Within LAK on r2SCAN geometries, a Ga atom (neighbours O at 1.84, 1.85, 1.88 and 1.94 Å; nearest metal Ga at 2.75 Å; 2.06 Å from the defect) at an O vacancy (charge +1; the missing O was bonded to 3 Ga; nearest metals Ga at 1.9 Å, Ga at 2.1 Å, Ga at 2.4 Å, Ga at 2.8 Å and Zn at 3.1 Å) in amorphous Ga-Zn-O with Ga:Zn = 2:1 (remark: a learned potential made the glass; this form is never the stable one in HSE06) is found to have a spin-up minus spin-down s-electron count in the atomic PAW sphere of 0.006 electrons, a p component of the local spin magnetization in the PAW sphere of 0.012 electrons and a d-projected spin population within the atomic PAW sphere of 0.011 electrons.
Interstitial arsenic in α-Al2O3 (at the global minimum of its migration energy profile) was studied in GGA-PBEsol (remark: not checked against measurements), where its relaxation volume in charge state -1 with the Fermi level at the valence band maximum equals 26.8 Å^3 and its relaxation volume (charge state -1, electron reservoir at the CBM) equals 18.6 Å^3.
the gas-phase dissociation ZrMeF → ZrMe + F was studied in B2GP-PLYP-D3(BJ)//ωB97X-D3(BJ) (remark: not checked against measurements; a ground state's spin is unsure; spin-contaminated), where its bond dissociation energy at 0 K equals 6.73 eV.
the reaction CH3O* → HCHO* + H* on Ru/Si-terminated CsCl-type RuSi(110) was studied in rev-vdW-DF2 (remark: this method missed its lab check), where its energy barrier for the surface reaction from the adsorbed initial state equals 1.05 eV.
Within r2SCAN on r2SCAN+rVV10 geometries, a surface Ru atom (bonded to H and 9 Ru, and to Si of the adsorbate; 0.1 Å above the adsorbate-free surface's top heavy atom) beside reacted SiHMe3 (split into C3H9Si (on Ru) and H (on Ru)) on bare Ru(0001) (coverage 0.99 per nm²) (remark: other products may be lower) is found to have a Bader charge on Ru in the ground state of -0.21 e and an atoms-in-molecules (AIM) charge on Ru with the core vacancy present and its charge counted of -0.48 e.
Within CCSD(T)//ωB97X-D3(BJ), gaseous RuCl2 (name: ruthenium dichloride) (remark: not checked against measurements) is found to have an IP_vert of 9.99 eV, an adiabatic ionization energy of 9.78 eV, an E(neutral) − E(anion) with both at the neutral equilibrium geometry of 2.59 eV, an electron affinity (adiabatic) of 2.65 eV and an E(neutral) − E(anion) at the anion's equilibrium geometry of 2.71 eV.
the gas-phase dissociative ionization e⁻ + Hf(EtCp)(NMe2)3 → Hf(EtCp)(NMe2)2⁺ (rearranged) + NMe2 + 2 e⁻ was studied in PBE0-D3(BJ)//ωB97X-D3(BJ) (remark: not checked against measurements), where its thermodynamic threshold energy at 0 K equals 8.59 eV.
In-doped wurtzite Al0.83Sc0.17N with In on 12.5% of cation sites (zero external stress, single Al34Sc8In6N48 SQS cell, lowest-lying free (unconstrained) switching path found, 48-f.u. cell) was studied in DFT-LDA (remark: not checked against measurements), where its transition-state energy for polarization switching, relative to the initial polar state equals 76.9 meV per formula unit.
The band of the O-H stretch of OH bonded to Si (2 modes per cell) at the reacting site before the step O-H* + SiMe2(NMe2)2 → O-SiMe2(NMe2)* + HNMe2 on α-cristobalite SiO2(101) with 4.9 single silanols per nm² (1.6 nm² cell) was studied in GGA-PBEsol, where its average length of the stretching bonds equals 0.979 angstrom.
Within harmonic transition-state theory on r2SCAN+rVV10//rev-vdW-DF2, AlH(CH3)* → Al(CH3)* + H* on the Al-terminated θ-CuAl2(001) surface (remark: the same calculation in rev-vdW-DF2 missed its lab check on barriers; the surface itself rearranges) is found to have a log10 of the forward rate coefficient in s⁻¹ at 200 °C of 7.5, a log10 of the forward rate coefficient in s⁻¹ at 300 °C of 8.6, a log10 of the forward rate coefficient in s⁻¹ at 400 °C of 9.3 and a log10 of the reverse rate constant in s⁻¹ at 300 °C, per site at unit coverages of 10.4.
Within GGA-PBEsol, a single Mo adatom on Ta(110) with Ni in a quarter of its top layer (remark: the added element's arrangement is assumed) is found to have a d_min(adatom–Ta) at the saddle point of the lowest-energy hopping path of 2.36 angstrom, a z_TS − z_top(clean) for the lowest-barrier hop of 1.79 angstrom, a Bader charge at the transition state of the lowest-barrier hop of -0.30 e and a magnitude of the Hirshfeld atomic spin population N↑ − N↓ of the adatom at the easiest hop's saddle point of 0.00 Bohr magnetons.
the homogeneous gas-phase protolytic reaction between SiHCl3 and N2H4 producing SiHCl2NHNH2 and HCl was studied in transition-state theory with Eckart tunneling on PW6B95-D3(BJ)//ωB97X-D3(BJ) (remark: the same calculation in ωB97M-V missed its lab check on rates), where its log10 of the high-pressure-limit rate constant (cm³ molecule⁻¹ s⁻¹) at 100 °C equals -20.5, its log10 of the high-pressure-limit rate constant (cm³ molecule⁻¹ s⁻¹) at 200 °C equals -19.2, its log10 of the high-pressure-limit rate constant (cm³ molecule⁻¹ s⁻¹) at 300 °C equals -18.3 and its log10 of the high-pressure-limit rate constant (cm³ molecule⁻¹ s⁻¹) at 400 °C equals -17.7.
Within DD-PBE0, a substitutional nitrogen impurity (N_O) in amorphous InGaZnO4 (O site originally coordinated by Ga (1.84 Å), Zn (1.96 Å) and In (2.19 Å)) (remark: a learned potential made the glass; not checked against measurements, and a related check on crystals missed; one site in one model; includes a lasting rearrangement of the glass) is found to have a transition level ε(+/−) measured down from the CBM of 1.24 eV and a transition level ε(+/−) measured from the VBM of 2.29 eV.
Within r2SCAN with HSE06 band edges, interstitial arsenic in rutile (TiO2) (growth conditions chosen to minimise the dopant's formation energy, As chemical potential 0 eV referenced to the element) (remark: a lower state may be missing; not checked against measurements) is found to have a formation energy E_f of the defect with charge +3 for a Fermi level at the top of the valence band of -4.21 eV and a formation energy E_f of the defect with charge +1 for a Fermi level at the top of the valence band of 2.12 eV.
the elementary step Ti(C6H6)2* + * → Ti(C6H6)* + C6H6* on Si-terminated TiSi2(111) in the C54 phase was studied in r2SCAN+rVV10//rev-vdW-DF2 (remark: the same calculation in rev-vdW-DF2 missed its lab check; the saddle is mainly another motion than the bond's breaking), where its energy barrier for the surface reaction from the adsorbed initial state equals 0.65 eV and its E_TS relative to the gas-phase reactant equals -0.51 eV.
Within scalar-relativistic PBE0, an isolated pair of neutral K and Ru atoms (lowest electronic state found, relative to the separate atoms) (remark: not checked against measurements) is found to have an interatomic potential at 1.2 Å of 46.77 eV, an interatomic potential at 1.3 Å of 30.36 eV, an interatomic potential at 1.4 Å of 19.33 eV, an interatomic potential at 1.5 Å of 11.95 eV, an interatomic potential at 1.6 Å of 7.225 eV and an interatomic potential at 1.8 Å of 2.532 eV.
The reaction Si-O + H2 → Si-H + H-O of one molecule with one Si-O bond in amorphous Si2N2O (at one 1.64 Å bond picked for a low transition state, with the attacked Si bonded to 1 O and 3 N, and the leaving O to 2 Si at an angle of 115° to the bond, before the molecule comes) was studied in r2SCAN+rVV10 (remark: a learned potential made the glass), where its QTAIM charge of the attacked Si center equals 3.14 e and its leaving O Bader charge equals -1.64 e.
the Σ13 (320)[001] symmetric tilt grain boundary in rock-salt ZrN was studied in r²SCAN (remark: not checked against measurements), where its work of separation into two free surfaces equals 2.34 J/m².
Germanium on a lattice site next to interstitial hydrogen in Si (overall spin moment 1 μB when the defect charge is 0, 0 μB when it is -1, metastable arrangement when it is 0) was studied in DD-r2SCAN (remark: one charge is never the lowest (negative U); such values missed their lab check), where its classical (Franck-Condon) emission energy for radiative electron capture at charge 0 equals 0.56 eV, its Franck-Condon photoionization energy for electron release from charge -1 equals 0.83 eV, its vertical photoluminescence energy for hole capture at charge -1 equals 0.31 eV and its optical ionization energy (vertical) for hole detrapping from charge 0 equals 0.59 eV.
gaseous GaCl(NH3) (name: amminechlorogallium) was studied in binary-encounter-Bethe (BEB) theory on Hartree-Fock orbitals with an ωB97M-V threshold (remark: not checked against measurements), where its σ_ion (total, electron impact, 10 eV) equals 0.267 Å², its σ_ion (total, electron impact, 12 eV) equals 0.868 Å², its σ_ion (total, electron impact, 15 eV) equals 2.28 Å², its σ_ion (total, electron impact, 20 eV) equals 4.47 Å², its σ_ion (total, electron impact, 30 eV) equals 7.28 Å² and its σ_ion (total, electron impact, 50 eV) equals 9.43 Å².
a near-interface H interstitial at coherently strained Al0.25Ga0.75N on GaN(0001) (5.0 Å into the Al0.25Ga0.75N from interface 1, the Ga face, (0001), of GaN against Al0.25Ga0.75N, bonded to 1 Ga + 1 N at charge +1, bonded to 1 Al + 2 Ga at charge -1) was studied in TASK (remark: one site in one model; a metastable level in HSE06; the same calculation in HSE06 missed its lab check), where its (0/-1) charge transition level above the VBM of GaN equals 1.41 eV.
Within r2SCAN+rVV10, B2H6 adsorbed on bare MgO(100) (coverage 0.71 per nm², reacted: 1 of its B on 2 Mg and 1 O, rearranged, and in the adsorbate 1 B-H bond opened) (remark: not checked against measurements; other products may be lower) is found to have a ΔE_ads, reactive, from the gas phase (exothermic < 0) of -1.25 eV.
gas-phase abstraction from TaI5 by CH3 to form TaI4 and CH3I was studied in ωB97X-D3(BJ), where its entropy change of the reaction at 298 K and 1 bar equals 25.6 J/(mol K) and its zero-point energy correction to the reaction enthalpy equals 16.9 kJ/mol.
gaseous RhH(OAc)2 (name: bis(acetato)hydridorhodium) was studied in binary-encounter-Bethe (BEB) theory on Hartree-Fock orbitals with an ωB97M-V threshold (remark: not checked against measurements; Hartree-Fock's electronic state may differ from DFT's), where its peak total electron-impact ionisation cross-section equals 18.4 Å² and its electron energy at the peak of the ionisation cross section equals 92 eV.